{"formula": "HfNi8 (110) surface", "sg": "I4/mmm", "case": "t_film = 10.7 Å", "xc": "PBEsol+DMFT", "largest long-lived d-shell local moment in the paramagnetic state [μ_B]": 0.382, "largest instantaneous d-shell magnetic moment [μ_B]": 1.024, "mass enhancement factor": 2.101}